Simulation summary

Calculations on an orthorhombic Pd<sub>2</sub>Co(110) slab (Immm) (10.9 Å thick film) with PBEsol yield a N(E) within ~0.2 eV of E<sub>F</sub> of 1.093 states/eV per atom, a DOS spin polarization near E<sub>F</sub> of -72.27 % and a max. atomic spin moment m<sub>s</sub> of 2.069 μ_B.

With HISS, we obtain for a tetragonal Zn<sub>5</sub>Pd<sub>4</sub>Hf(110) slab (P4/mmm) (8.7 Å thick film) a N(E) within ~0.2 eV of E<sub>F</sub> of 0.399 states/eV per atom.

With rMS-RPBEl, we obtain for orthorhombic ZrHfN<sub>2</sub> (Pmmn) a N(E) within ~0.2 eV of E<sub>F</sub> of 0.267 states/eV per atom.

With r2SCAN, we obtain for a monoclinic Cu<sub>6</sub>Pt<sub>2</sub>Mn(100) slab (C2/m) (10.5 Å thick film) (remark: not the ground state) a N(E) within ~0.2 eV of E<sub>F</sub> of 0.384 states/eV per atom, a DOS spin polarization near E<sub>F</sub> of -6.90 % and a max. atomic spin moment m<sub>s</sub> of 3.983 μ_B.

Calculations on LaRh2Si2N (I4/mmm) with HSE12s yield a N(E) within ~0.2 eV of E<sub>F</sub> of 0.274 states/eV per atom.

Calculations on L12 Co<sub>3</sub>V with HSE06 yield a N(E) within ~0.2 eV of E<sub>F</sub> of 0.305 states/eV per atom and an average v<sub>F</sub> of 4.540 10⁵ m/s.

With PBEsol+SOC, we obtain for orthorhombic Ni<sub>4</sub>Pt<sub>3</sub>Fe (Immm) a N(E) within ~0.2 eV of E<sub>F</sub> of 1.171 states/eV per atom, a max. atomic spin moment m<sub>s</sub> of 3.035 μ_B and a largest magnitude of the atomic orbital moment μ<sub>L</sub> of 0.090 μ_B.

Calculations on tetragonal AlMg<sub>2</sub>Ca<sub>3</sub> (P4/mmm) with mTASK yield a N(E) within ~0.2 eV of E<sub>F</sub> of 0.511 states/eV per atom.

Calculations on a tetragonal Ti<sub>6</sub>CN<sub>2</sub>(001) slab (P4<sub>2</sub>/mnm) (9.1 Å thick film) with mBEEF yield a N(E) within ~0.2 eV of E<sub>F</sub> of 0.820 states/eV per atom.

With SOGGA, we obtain for a hexagonal Ir<sub>2</sub>Ti<sub>3</sub>Ge<sub>3</sub>(10-10) slab (P-62m) (18.3 Å thick film) a N(E) within ~0.2 eV of E<sub>F</sub> of 0.774 states/eV per atom.

With r²SCAN+rVV10, we obtain for Hf2TiC2 (C2/m) a N(E) within ~0.2 eV of E<sub>F</sub> of 0.342 states/eV per atom.

Calculations on a tetragonal AlCo<sub>2</sub>W(110) slab (P4/mmm) (9.6 Å thick film) with LDA yield a N(E) within ~0.2 eV of E<sub>F</sub> of 0.808 states/eV per atom.